First-principles data

Task: estimate the v2-sregTM result for Ta4NbV2 [Cmmm].
Answer: calculated band-gap energy 0.0 eV

Q: What does GGA-PBEsol give for Li4HfPtO6 [C2]?
A: The G_H is 53.96 GPa, the Hill-averaged Young's modulus is 137.0 GPa, the highest phonon frequency at q = 0 for the cell used in the calculation is 607.5 cm-1, the energy relative to the composition-weighted average of Li2PtO3 and Li2HfO3 in their C2/m forms is 5.505 meV per atom, the isotropic Poisson ratio (VRH) is 0.269 and the polycrystalline longitudinal sound velocity is 4.853 km/s.

Task: estimate the r2SCAN meta-GGA result for wolframite-type nickel molybdate (+1% biaxial strain in the (010) plane) (remark: not the ground state).
Answer: atomic volume 11 Å^3/atom

Q: What does HSEsol give for MgAg2SiS4 [Pmn2_1]?
A: The calculated band-gap energy is 2.7 eV.

Q: What does r2SCAN+D3(BJ)-ATM give for Cd3Zn2S4Se [R3m]?
A: The E_f is -0.9 eV atom⁻¹.

Q: What does HISS give for Sr2Au3Ge [R-3m] (+0.75% biaxial strain in the (0001) plane)?
A: The calculated band-gap energy is 0.0 eV.

Q: What does r2SCAN meta-GGA give for Ag2ZnGeTe4 [I-42m]?
A: The mass density is 5.858 g/cm³, the mean nearest-neighbour distance is 2.674 Å, the a-axis lattice constant is 6.149 Å, the unit cell dimension c is 12.96 Å and the average Zn-site bond length (4 nearest neighbors) is 2.691 Å.

Task: estimate the r2SCAN meta-GGA result for LaZrZn2Sb2 [P-3m1].
Answer: atomic volume 23 Å^3/atom